Calculated properties

compound	case	theory	remark	initial-state O 1s core-level shift (CLS) from the mean O binding energy in the defect-free film [eV]	initial-state chemical shift of the O 1s XPS binding energy from the same atom's defect-free value [eV]
a-InGaZnO$_4$	O atom (bonded to 1 In, 1 Ga and 2 Zn; 2.88 Å from the defect) at an O vacancy holding one H (charge +1; as H on metal; the missing O was bonded to 1 In, 2 Ga and 1 Zn; nearest metals Ga at 1.9 Å, Zn at 2.1 Å, In at 2.3 Å, Ga at 2.5 Å and Ga at 2.9 Å)	r²SCAN	not checked against measurements; a learned potential made the glass; without the cell's charged background, about 0.2 eV higher per unit of positive charge; with the core hole its sign may differ	0.72	0.13
non-crystalline In–Ga–Zn oxide with [In]:[Ga]:[Zn] = 1:1:4	O atom (bonded to 4 Zn; to 3 Zn without the defect; 3.77 Å from the defect) at interstitial H (charge +1; as a hydroxyl; nearest metals Zn at 2.3 Å, Zn at 2.4 Å, Zn at 2.4 Å, Zn at 2.6 Å and Zn at 2.7 Å)	r²SCAN	not checked against measurements; a learned potential made the glass; includes a lasting rearrangement of the glass; without the cell's charged background, about 0.2 eV higher per unit of positive charge; with the core hole its sign may differ	-0.35	0.16
non-crystalline In–Ga–Zn oxide with [In]:[Ga]:[Zn] = 1:2:1	O atom (bonded to 3 In; to 3 In and 1 Ga without the defect; 3.99 Å from the defect) at an O vacancy holding one H (charge +1; as H on metal; the missing O was bonded to 3 In and 1 Ga; nearest metals In at 1.9 Å, In at 2.5 Å, In at 2.6 Å, Ga at 2.7 Å and Zn at 3.0 Å)	r²SCAN	not checked against measurements; a learned potential made the glass; includes a lasting rearrangement of the glass; without the cell's charged background, about 0.2 eV higher per unit of positive charge; with the core hole its sign may differ	-0.57	-0.42
non-crystalline In-Zn oxide of metal composition In:Zn = 5:1	O atom (neighbours In at 2.05 Å (which has 5 O), In at 2.10 Å (6 O), In at 2.19 Å (6 O); H at 2.28 Å; 2.28 Å from the defect) at interstitial H (charge -1; as H on metal; nearest metals In at 1.9 Å, In at 2.0 Å, In at 2.2 Å, In at 3.2 Å and Zn at 3.3 Å)	r²SCAN	not checked against measurements; a learned potential made the glass; usually not the lowest form at this charge; without the cell's charged background, about 0.2 eV higher per unit of positive charge; with the core hole its sign may differ	-0.53	-0.93
amorphous In-Ga oxide (In:Ga = 1:1)	O atom (bonded to 3 In; 3.91 Å from the defect) at an O vacancy holding two H (charge 0; as two H on metals; the missing O was bonded to 2 In and 1 Ga; nearest metals Ga at 1.9 Å, In at 2.1 Å, In at 2.2 Å, Ga at 3.6 Å and In at 3.7 Å)	r²SCAN	not checked against measurements; a learned potential made the glass; with the core hole its sign may differ	-0.50	-0.02
non-crystalline In–Ga–Zn oxide with [In]:[Ga]:[Zn] = 3:1:2	O atom (bonded to 3 In and 1 Ga; 2.97 Å from the defect) at an O vacancy holding one H (charge -1; as H on metal; the missing O was bonded to 3 In; nearest metals In at 1.5 Å, In at 2.2 Å, Ga at 2.5 Å, In at 2.7 Å and In at 3.5 Å)	r²SCAN	not checked against measurements; a learned potential made the glass; it may ionize in a larger cell; metals trap two of the electrons, and in HSE06 such forms are almost never as stable as charge +1; includes a lasting rearrangement of the glass; without the cell's charged background, about 0.2 eV higher per unit of positive charge; with the core hole its sign may differ	0.31	-0.14
amorphous In-Ga-Zn oxide (In:Ga:Zn = 1:1:2)	O atom (bonded to 4 In; 3.65 Å from the defect) at an O vacancy (charge 0; the missing O was bonded to 2 In and 2 Zn; nearest metals Zn at 1.7 Å, In at 1.7 Å, In at 2.3 Å, Zn at 3.0 Å and Ga at 3.5 Å)	r²SCAN	not checked against measurements; a learned potential made the glass; the structure isn't a minimum in HSE06; with the core hole its sign may differ	0.03	-0.10